Q: What does PBEsol give for intermetallic SrCaAg (100) (#107) (thickness t = 7.6 Å)?
A: The surface energy is 0.62 J/m².